[r2SCAN+rVV10] β-Si3N4(0001) surface with 6.0 NH2 groups and 6.0 NH groups per nm², etch step (*N)ZrF3 + H2O(g) → *NH + ZrF3(OH)(g) (H2O breaking the last Zr-N back bond; once the site has reacted with 2 HF; Zr in place of the reacting Si atom; the site also has a dative bond to *NH2), periodic slab with a lateral area of 1.50 nm²: highest occupied level of the slab (before the step, relative to vacuum) = -5.08 eV, lowest unoccupied level of the slab (before the step, relative to vacuum) = -1.20 eV, highest occupied level of the slab (after the step, with any gaseous product gone, relative to vacuum) = -4.27 eV, lowest unoccupied level of the slab (after the step, with any gaseous product gone, relative to vacuum) = -0.55 eV
[rev-vdW-DF2] MoSSe/MoSSe bilayer (AbA BcB, bottom layer Se-Mo-S, top layer S-Mo-Se, both read upward), stacking listed bottom to top, anions in uppercase (remark: not checked against measurements): valence band maximum relative to the vacuum above = -4.879 eV, conduction band minimum relative to the vacuum above = -3.968 eV